Simulation summary

r²SCAN+rVV10 predicts that the reaction O-H* + BCl3 + MeNH2 → O-BCl2* + MeNH2·HCl (first ligand exchange) on OH-terminated α-cristobalite SiO2(101) with 4.9 OH nm⁻² as single silanols (periodic cell with a 1.63 nm² cross section) (remark: the saddle covers only a later part of the step; so low a frequency is only rough) has an imaginary wavenumber of the transition state (lower limit) of 92 cm-1.